{"compound": "Ga4NP3", "space_group": "P-4m2, #115", "system": "point defect P_N[0], 32-atom simulation cell, with respect to the elemental phases", "method": "DFT (PBEsol)", "remark": "doubtful: it includes the strain energy of another functional's geometry", "E_f [eV]": -0.13}
{"compound": "PbSb2O6-type calcium metaantimonate", "space_group": "P-31m, #162", "system": "point defect N_O, 4.17% N substitution", "method": "DFT (PBE)", "cell spin magnetic moment [μB]": 1, "maximum local spin moment [μB]": 0.672}